DFT results

Formula  Case  Method  Remark  Upper-limit estimate of log10(k∞ / s⁻¹) at T = 200 °C  Upper-limit estimate of log10(k∞ / s⁻¹) at T = 300 °C  Upper-limit estimate of log10(k∞ / s⁻¹) at T = 400 °C
gas-phase reaction Mo(OMe)4 → Mo(OMe)3 + OMe  -  a collision-limit estimate on ωB97M-V//PBE0-D3(BJ)  not checked against measurements; a ground state's spin is unsure  -14.0  -8.1  -3.9
gas-phase reaction TePh2 → TePh + Ph  -  a collision-limit estimate on ωB97M(2)//PBE0-D3(BJ)  not checked against measurements  -11.3  -6.0  -2.2
gas-phase reaction HfEt(OMe)3 → HfEt(OMe)2 + OMe  -  a collision-limit estimate on ωB97M(2)//PBE0-D3(BJ)  not checked against measurements  -37.3  -27.3  -20.3
gas-phase reaction Ta(NtBu)I3 → Ta(NtBu)I2 + I  -  a collision-limit estimate on ωB97M(2)//PBE0-D3(BJ)  not checked against measurements  -19.7  -13.1  -8.5
gas-phase reaction NbCl5(SMe2) → NbCl5 + Me2S  -  a collision-limit estimate on r2SCAN-D4//PBE0-D3(BJ)  not checked against measurements  9.4  10.9  11.9
gas-phase reaction GeMe2Cl2 → GeMe2Cl + Cl  -  a collision-limit estimate on CCSD(T)//PBE0-D3(BJ)  not checked against measurements  -28.4  -20.4  -14.8
gas-phase reaction ZnHI → ZnI + H  -  a collision-limit estimate on PBE0-D3(BJ)  not checked against measurements  -17.1  -11.2  -7.1
gas-phase reaction AlH2(OiPr) → AlH(OiPr) + H  -  a collision-limit estimate on CCSD(T)//PBE0-D3(BJ)  not checked against measurements  -22.5  -15.6  -10.8
gas-phase reaction BCl2(OSiH3) → BCl2 + OSiH3  -  a collision-limit estimate on CCSD(T)//PBE0-D3(BJ)  not checked against measurements  -50.0  -38.0  -29.5
gas-phase reaction RuCp2 → RuCp + Cp  -  a collision-limit estimate on ωB97M-V//PBE0-D3(BJ)  not checked against measurements; unsure, as CCSD(T) disagrees  -41.7  -30.6  -22.7
gas-phase reaction SnH2(NCMe) → SnH2 + MeCN  NCMe: acetonitrile  a collision-limit estimate on ωB97M(2)//PBE0-D3(BJ)  not checked against measurements  9.8  11.0  11.7
the gas-phase reaction BiH2Ph → BiH2 + Ph  -  a collision-limit estimate on r2SCAN-D4//PBE0-D3(BJ)  not checked against measurements  -6.2  -2.1  0.9
gas-phase reaction Ni(CO)3(NCMe) → Ni(CO)2(NCMe) + CO  NCMe: acetonitrile  a collision-limit estimate on r2SCAN-D4//PBE0-D3(BJ)  not checked against measurements  4.5  6.9  8.6
gas-phase reaction ZnCl(NCO) → ZnCl + NCO  -  a collision-limit estimate on r2SCAN-D4//PBE0-D3(BJ)  not checked against measurements  -26.8  -19.0  -13.6
gas-phase reaction ZnH(SiH3) → ZnH + SiH3  -  a collision-limit estimate on CCSD(T)//PBE0-D3(BJ)  not checked against measurements  -15.0  -9.4  -5.5
the gas-phase reaction [IrCl(CO)2]2 → 2 IrCl(CO)2  -  a collision-limit estimate on ωB97M-V//PBE0-D3(BJ)  not checked against measurements  -6.2  -1.6  1.6